Computed values

| Formula | Symmetry | Case | Functional | Remark | Result | observed |
|---|---|---|---|---|---|---|
| orthorhombic SnGeSi₂O₈ | No. 35 | - | DFT-PBEsol | - | hole effective mass (harmonic mean over directions) 1.385 m_0; G_Hill 146.4 GPa; E_Hill 366.5 GPa | - |
| cubic Rb₂NaAlF₆ | No. 225 | constrained to the K₂NaAlF₆ lattice | DFT (r2SCAN) | doubtful | hole effective mass (harmonic mean over directions) 4.035 m_0 | - |
| ScGe2SbTe5 | P3m1 | +2.4% biaxial strain in the (0001) plane | DFT (LDA) | doubtful: the gap is so narrow that the bands may be inverted | hole effective mass (harmonic mean over directions) 0.081 m_0 | - |
| α-GeTe | R3m | +1.6% biaxial strain in the (11-20) plane | WC | doubtful: the gap is so narrow that the bands may be inverted | hole effective mass (harmonic mean over directions) 0.139 m_0 | GeTe (R3m): hole mass = 0.3 m_e (2e+20 carriers per cm³, density-of-states) |
| Ba2BiNbO6 | Amm2 | - | DFT (r2SCAN) | - | hole effective mass (harmonic mean over directions) 0.278 m_0 | - |
| LaTaO4 | P2/c | +0.5% uniaxial strain along [001] | r2SCAN+rVV10 | - | hole effective mass (harmonic mean over directions) 1.907 m_0; E_strained − E_unstrained 0.197 meV atom⁻¹; uniaxial tensile stress (negative in compression) 0.940 GPa | - |
| hexagonal TiO₂ | No. 180 | (101̄0) plane strained biaxially by +2%, remaining dimensions unchanged | DFT-PBE | doubtful | hole effective mass (harmonic mean over directions) 1.745 m_0 | unstrained TiO2 (anatase, I41/amd): hole mass = 0.8 m_e |
| rhombohedral Zr₃Si₃N₈ | No. 146 | - | DFT-PBE | doubtful | hole effective mass (harmonic mean over directions) 1.904 m_0 | - |